Calculations on triclinic Cu$_2$VO$_5$ (space group P-1) with HSE06 yield a calculated lowest direct bandgap of 2.18 eV and a crystal density of 4.79 g/cm3.

With r2SCAN+U, we obtain for hexagonal FeAlRh$_2$O$_6$ (space group P-6m2) a compression modulus of 226 GPa.